Crystal	Space group	System	Functional	Remark	Result
CsNaP2Zn2	P4mm, #99	-	PET-OMat-S (machine-learned potential)	-	volume 25.1 Å³ per atom
F6PbSr	R-3, #148	strained +6.75% in shear between [1-100] and [11-20]	DFT-PBEsol	-	lowest optical phonon at the zone centre (negative if imaginary) 29.51 cm⁻¹; mean electronic relative permittivity 2.064; long-wavelength refractive index (mean over directions) 1.437
CdSeTe2Zn2	I-4m2, #119	-	DFT-r2SCAN	-	volume 28.6 Å³ per atom
chalcopyrite InLiSe2	-	-	DFT-r2SCAN	-	volume 26.3 Å³ per atom
Ni5Pt	Cmmm, #65	-	EAM (force field)	-	lowest optical phonon at the zone centre (negative if imaginary) 133.4 cm⁻¹
AgB2CuS2Se2	C2, #5	(010) in-plane biaxial strain of +0.8%	DFT-r2SCAN	-	lattice constant a 7.635 Å; lattice constant b 9.061 Å; lattice constant c 5.267 Å; density 5.183 g/cm³; mean distance to the nearest neighbour 2.105 Å; shortest distance from B to its first shell of neighbours 1.935 Å
CaScZn4	Pmmm, #47	(001) in-plane biaxial strain of +1%	PET-MAD-S 1.6 (machine-learned potential)	without LO-TO splitting	highest zone-center phonon 220 cm⁻¹
Sn3InO	Pm-3m	-2% biaxial strain in the (001) plane	DFT-HSE06	-	volume 22.4 Å³ per atom
BaAg2Sn2	Fmmm	-	WC	-	computed band gap 0.00 eV
IrRu2Sc3	P4/mmm, #123	-	SevenNet-0 (machine-learned potential)	-	elastic constant C44 34.50 GPa; Poisson's ratio (Hill average) 0.377; longitudinal speed of sound in a polycrystal 4.806 km/s; transverse speed of sound in a polycrystal 2.133 km/s; elastic Debye temperature 280.6 K
AlB2N2P	P3m1, #156	-	vdW-DF3-opt2	-	volume 10.4 Å³ per atom
Mn3BiI3	Pm	on the lattice of Zn3BiI3	HSE12s	-	largest spin moment on one atom 4.752 μB